BeS (P4₂/mnm, tetragonal) | mTASK | theoretical energy gap: 5.03 eV; vs experimental value: BeS (F-43m): band gap 5.5 eV